Task: estimate the MACE-MPA-0 (machine-learned potential) result for the neutral point defect V_Nb (site 5 of 5) in TaNb5C2N4 (P1) (24-atom cell, μ_i = μ_i(pure element)).
Answer: defect formation energy 2.2 eV

Q: What does GGA-PBE give for orthorhombic WP?
A: The density of states within about 0.2 eV of the Fermi level is 0.395 states/eV per atom.

Q: What does GGA-PBEsol give for the (11-20) face of tantalum phosphide TaP (P-6m2) (slab thickness = 8.2 Å)?
A: The work function is 4.3 eV.

Task: estimate the GGA-PBEsol result for ordered Sn0.2Si0.3Ge0.5 (I-4m2).
Answer: theoretical gap between filled and empty levels 0.053 eV

Task: estimate the GGA-PBE result for L12 CoPd3.
Answer: density of states within about 0.2 eV of the Fermi level 1.624 states/eV per atom, spin polarisation near the Fermi level -68.34 % and largest spin moment on one atom 2.075 μB
When CoPd3 (phase not stated) is measured, the ordered moment is 1.92 μB (for Co, neutron diffraction).

Q: What does optB88-vdW give for a (001) thin film of niobium hydride NbH (~8 Å thick)?
A: The density of states within about 0.2 eV of the Fermi level is 0.789 states/eV per atom.

Task: estimate the SevenNet-0 (machine-learned potential) result for a neutral Ru vacancy in RuRh (R-3m) (32-atom cell, Rh-rich).
Answer: defect formation energy 1.6 eV

Q: What does GGA-PBE give for the (001) face of B1 LaSb (slab thickness = 9.8 Å)?
A: The mean distance to the nearest neighbour is 3.225 Å, the distance between the film's outermost nuclei is 6.600 Å and the shortest distance between two atoms is 3.176 Å.